First-principles data

We ran r2SCAN meta-GGA on B1 HfC and found that its density is 12.66 g/cm³ and its states at Fermi level is 0.11 per eV per atom. Experiment gives HfC (Fm-3m) a density of 12.67 g/cm³ (rock salt, theoretical density).
When Pb₅Sr₃TeBr₁₄ (Imm2) is calculated with HSE06 with spin-orbit coupling, the Rashba coefficient of the conduction edge in HSE06 is 0.54 eV Å, the share of the conduction edge's spins on one axis in HSE06 is 85 %, the overall share of the conduction edge's spins on one axis in HSE06 is 65 %, the valley splitting of the valence edge in HSE06 is 0.000 meV and the excess of the least direct gap over the band gap with spin-orbit coupling in HSE06 is 0.08 eV.
When ZnCu₂MgGe₂ (P4/nmm) is calculated with r2SCAN meta-GGA, the energy of formation is -0.1 eV/atom.
We ran r2SCAN meta-GGA on BeZnBr₄ (I4̄) and found that its highest vibration at Γ, without the longitudinal shift is 472 cm⁻¹, its strongest Raman line between 120 and 400 cm⁻¹ is 142 cm⁻¹, its scattering efficiency of the strongest Raman line between 120 and 400 cm⁻¹ is 184.0 10⁻⁹ per cm and steradian, its scattering efficiency of all the Raman lines between 120 and 400 cm⁻¹, longitudinal ones aside is 226.9 10⁻⁹ per cm and steradian and its share of the strongest Raman line between 120 and 400 cm⁻¹ in the spectrum's area is 50 %.
We ran phonons alone in PBEsol, at 300 K on Ni₃Mg₂Si Laves phase and found that its mean free path of electrons at 300 K is 14.2 nm.
We ran r2SCAN meta-GGA on BaB₂C₆ (Cccm) and found that its density is 3.16 g/cm³, its energy above competing phases is 14 meV/atom, its cohesive energy is 6.92 eV/atom and its states at Fermi level is 0.04 per eV per atom.
We ran r2SCAN+rVV10 on HgTl₂GeSe₄ (I4̄2m) and found that its lowest optical vibration at Γ is 27 cm⁻¹ and its highest vibration at Γ, with the longitudinal shift is 281 cm⁻¹.
When NbTaO₂Cl₄ (P1̄) is calculated with r2SCAN+rVV10 (remark: without LO-TO splitting), the top optical phonon is 946 cm-1.
When RbCuBr2 (P42/m) is calculated with r2SCAN+rVV10, the calculated least direct gap is 2.25 eV.
We ran r2SCAN+rVV10 on Sn₂K₃GeSb₃ (P3m1) and found that its density is 4.23 g/cm³, its energy above competing phases is 23 meV/atom and its cohesive energy is 2.85 eV/atom.
We ran r2SCAN meta-GGA on BeCoNaH₆ (P3m1) and found that its largest coupling of a longitudinal thickness vibration is 6.9 %, its largest longitudinal piezoelectric stress coefficient is 0.53 C/m², its hydrostatic piezoelectric coefficient is 11.8 pC/N and its least principal strain coefficient in a field along the polar axis is 2.7 pC/N.
When InCu₂Sc₂ (P4/mbm) is calculated with r2SCAN meta-GGA, the net moment is 0.0 μB/atom.